DFT results

Calculations on a Se substitutional on P (SeP) (site 3 of 6) in In3Ga4P6As (space group Imm2, No. 44) (sublattice concentration 1/12) with r2SCAN+rVV10 yield a substitution energy E_sub of 0.7 eV.